Task: estimate the HSE06, with r2SCAN's spin-orbit correction result for PbMg2O4 in Fd-3m (light: lamp, lifetime: 1, gap: HSE06, bands: semilocal).
Answer: calculated band gap Eg in the photovoltaic cell 2.14 eV

Task: estimate the r2SCAN+U result for MnPoO3 in Pnma, #62.
Answer: theoretical density 7.90 g/cm3 and energy relative to the most stable decomposition products 36 meV per atom

Task: estimate the r2SCAN+rVV10 result for the (001) surface plane of CrTeI in Pmmn, #59.
Answer: E_vac − EF 5.55 eV

Q: What does r²SCAN give for LaAlO3 in I-4?
A: The net magnetic moment μ is 0.00 Bohr magnetons per atom.

Q: What does r²SCAN give for YFeOs in Pnma?
A: The net magnetic moment μ is 0.00 Bohr magnetons per atom.

Task: estimate the r²SCAN result for Cr4InGeC2 in P63/mmc, #194.
Answer: theoretical density 6.79 g/cm3, cohesive energy 4.44 eV per atom and density of states at the Fermi energy 0.443 per eV per atom

Task: estimate the r2SCAN+rVV10 result for CuVO2 in R-3m (remark: the magnetic order is undecided).
Answer: net magnetic moment μ 0.00 Bohr magnetons per atom

Task: estimate the r²SCAN result for the aluminum boride Al2B in P2/m, #10.
Answer: net magnetic moment μ 0.00 Bohr magnetons per atom

Task: estimate the r2SCAN+rVV10 result for Al3NTe3 in P63/m, #176.
Answer: calculated direct gap Eg^dir 2.06 eV

Q: What does r2SCAN+U give for Cs2Ga2(O2)(PO4)2 in P-1, #2?
A: The net magnetic moment μ is 0.00 Bohr magnetons per atom.

Q: What does r2SCAN+U give for SrBiCoSbO6 in P21, #4?
A: The formation energy per atom is -1.90 eV per atom.

Q: What does r2SCAN+rVV10 give for the yttrium bismuth hafnium oxide YBiHfO5 in P21/c, #14 (spin-paired calculation)?
A: The theoretical density is 8.13 g/cm3 and the cohesive energy is 6.59 eV per atom.

Q: What does r2SCAN+U give for MnTiIrO6 in P-31m?
A: The net magnetic moment μ is 0.00 Bohr magnetons per atom.

Task: estimate the r²SCAN result for the (011) surface plane of BaAu2(AsO4)2 in P-1, #2.
Answer: IP 7.45 eV

Task: estimate the r2SCAN+U+rVV10 result for Al2NbWO4Cl8 in C2/m, #12.
Answer: formation energy per atom -1.94 eV per atom

Q: What does r²SCAN give for the barium copper selenide Ba2Cu2Se3 in C2, #5?
A: The formation energy per atom is -1.39 eV per atom.

Task: estimate the r²SCAN result for aluminum orthophosphate in P2221, #17.
Answer: net magnetic moment μ 0.00 Bohr magnetons per atom

Q: What does r2SCAN+U give for the copper nickel oxide CuNi4O5 in C2/m, #12?
A: The largest atom-resolved magnetic moment is 1.65 μ_B, the saturation magnetic polarisation Js is 0.00 T and the magnetic energy difference ΔE = E_other − EFM (lowest-energy other order) is -97 meV per magnetic atom.

Q: What does r²SCAN give for ScVIr5SnB2 in Pmc21, #26?
A: The volume is 13.8 Å^3/atom.

Task: estimate the r2SCAN+rVV10 result for cubic strontium fluoride in Fm-3m, #225.
Answer: formation energy per atom -4.28 eV per atom
In experiments on it, the formation enthalpy is -1215 kJ/mol (298 K).

Q: What does r²SCAN give for the indium tin oxide In2SnO5 in Cc, #9 (spin-paired calculation)?
A: The calculated direct gap Eg^dir is 1.81 eV.

Q: What does r2SCAN+rVV10 give for the (10-12) surface plane of Mg2SiO3(OH)2 in P31m, #157 (remark: perhaps lowered by a distortion)?
A: The specific surface energy is 1.86 J m⁻².

Task: estimate the G0W0@HSE06 result for KGa2Te6Cl9 in P1, #1 (start: HSE06).
Answer: lowest direct HSE06+G0W0 bandgap 3.23 eV and Eg^dir − Eg (HSE06+G0W0) 0.04 eV

Q: What does r2SCAN+rVV10 give for SnNb2O5 in P1?
A: The theoretical density is 5.71 g/cm3, the energy relative to the most stable decomposition products is 55 meV per atom, the cohesive energy is 6.42 eV per atom and the density of states at the Fermi energy is 0.07 per eV per atom.

Task: estimate the r²SCAN result for Mg3B2N4 in P21/m, #11.
Answer: net magnetic moment μ 0.00 Bohr magnetons per atom

Task: estimate the r2SCAN+U result for Mn7Si2O18 in P42/mnm, #136.
Answer: bulk modulus B 261 GPa

Q: What does the RPA on a reaction (on r2SCAN's orbitals, with some energies from r2SCAN) give for the yttrium scandium sulfide YScS3 in Pnma, #62 (remark: with the correction of another form of a product)?
A: The RPA energy release (−ΔE) for the O2 uptake reaction is 5.86 eV per molecule.

Q: What does r²SCAN give for the titanium zinc carbide Ti3ZnC2 in P63/mmc, #194 (plane: (0 0 1), along: 1 0 0)?
A: The theoretical shear strength of the (001) planes in the a direction is 3.3 GPa and the critical shear strain γc at peak stress is 6 %.

Task: estimate the r²SCAN result for the lithium scandium zirconium sulfide LiScZr5S8 in P31, #144.
Answer: net magnetic moment μ 0.00 Bohr magnetons per atom

Task: estimate the r²SCAN result for the (110) surface plane of sodium lead samarium oxide NaPbSmO4 in P4122, #91.
Answer: specific surface energy 0.82 J m⁻²

Task: estimate the r²SCAN result for the tungsten ruthenium silicide W2RuSi3 in P212121, #19.
Answer: volume 13.9 Å^3/atom

Task: estimate the derived from the RPA on the volume (on r2SCAN's orbitals) result for Si3O4N2H2 in I-42m.
Answer: density calculated in the random-phase approximation 1.81 g/cm3